Simulation summary

elpasolite Cs2NaLaCl6 (space group Fm-3m), neutral Cl interstitial, 30-atom cell, from the pure elements
functional: DFT (PBEsol)
remark: doubtful: the cell's symmetry or starting geometry may have kept it from a lower structure
ΔE_f: 1.1 eV